Calculated properties

When hexagonal Ca6GaN5 (space group P6_3/mcm, hexagonal) is calculated with HSE06, the theoretical minimum direct band gap is 1.81 eV and the theoretical band gap with SOC is 1.63 eV.
We ran r2SCAN on tetragonal Rb4OI2 (107) (space group I4/mmm, tetragonal) (remark: may be polar) and found that its E_surf is 0.18 J m-2.
We ran r2SCAN on hexagonal TiFeGe (space group P-62m, hexagonal) and found that its theoretical E_gap is 0.00 eV.
When tetragonal BaPt4Ge2 (space group P4_2/mnm, tetragonal) is calculated with r2SCAN+rVV10, the theoretical density is 13.84 g/cm³, the E_coh is 5.60 eV atom⁻¹ and the density of states at the Fermi level is 0.468 per eV per atom.
When tetragonal titanium trialuminide (space group I4/mmm, tetragonal) is calculated with r2SCAN, the Fermi velocity (RMS average) is 4.74 10⁵ m/s, the plasma energy along the a direction is 3.77 eV, the ω_p,b is 3.77 eV and the plasma frequency along the c axis is 2.26 eV.
When a neutral N vacancy in HoTaN2 (space group P63/mmc) is calculated with r2SCAN (remark: 4f moments left out), the vacancy-induced change in total magnetic moment is 0.81 μB.
Measurements on WN2 (phase not stated) find a density of 7.7 g/cm³ (298 K). We ran r2SCAN on cubic tungsten dinitride (space group Fd-3m, cubic) and found that its theoretical density is 4.58 g/cm³, its E_hull (compound itself excluded from the hull) is 166 meV atom⁻¹ and its E_coh is 6.15 eV atom⁻¹.
When monoclinic YSiTe3 (space group P2_1/m, monoclinic) is calculated with r2SCAN+rVV10, the exfoliation energy per unit area is 19.6 meV/Å^2 and the exfoliation energy E_exf (dispersion term omitted) is 4.83 meV/Å^2.
When Mg2SeS (space group P-4m2) is calculated with r2SCAN, the average volume per atom is 24.3 Å³ per atom.
We ran G0W0@r2SCAN on β-strontium orthosilicate (space group P2_1/c, monoclinic) (atoms: as cut) and found that its theoretical G0W0 band gap is 7.60 eV.
We ran r2SCAN on tetragonal BaMg2Ag9 (space group I4_1/amd, tetragonal) and found that its modulus of rigidity (G) is 21 GPa and its tensile modulus is 57 GPa.
We ran HSE06 on Zr15TaO32 (space group P1) and found that its theoretical E_gap is 1.09 eV.